Q: What does DFT-r2SCAN give for ordered MnHg0.5Cd0.5 in Fm-3m, cubic?
A: The volume is 18.0 Å³/atom.

Q: What does DFT-r2SCAN give for Ba2La2MgIr2O12 in R-3, rhombohedral?
A: The volume is 13.3 Å³/atom.

Q: What does DFT-r2SCAN give for GaNbO2 in Pm, monoclinic?
A: The volume is 14.8 Å³/atom.

Q: What does DFT-r2SCAN give for SrSnO in P21/m?
A: The volume is 24.2 Å³/atom.

Q: What does r2SCAN+rVV10 give for BaAuF6 in C2/m, monoclinic?
A: The volume is 14.9 Å³/atom.

Q: What does r2SCAN+rVV10 give for RhSiSb in P21, monoclinic?
A: The volume is 19.3 Å³/atom.

Q: What does DFT-r2SCAN give for ordered Ga1.5Al0.5O3 in P21/c, monoclinic?
A: The volume is 10.2 Å³/atom.

Task: estimate the DFT-r2SCAN result for Zn2InO4 in C2/m, monoclinic.
Answer: volume 12.3 Å³/atom

Q: What does r2SCAN+rVV10 give for Nd2Pd3Sb4 in P4mm, tetragonal?
A: The volume is 23.2 Å³/atom.

Task: estimate the DFT-r2SCAN result for InGeO in P2/m.
Answer: volume 19.1 Å³/atom

Q: What does DFT-r2SCAN give for KNaNpO3 in C2/m, monoclinic?
A: The volume is 15.8 Å³/atom.

Q: What does DFT-r2SCAN give for AlMo3O6 in P-1, triclinic?
A: The volume is 10.5 Å³/atom.

Task: estimate the DFT-r2SCAN result for Sc2RhSb in Cmcm.
Answer: volume 21.3 Å³/atom

Task: estimate the DFT-r2SCAN result for Ba3RuNb4O15 in P4/mbm.
Answer: volume 13.7 Å³/atom

Q: What does DFT-r2SCAN give for Tl5PbSi3 in P21/m, monoclinic?
A: The volume is 27.0 Å³/atom.

Q: What does DFT-r2SCAN give for Na2Ti2NbTe5 in Pmm2, orthorhombic?
A: The volume is 25.6 Å³/atom.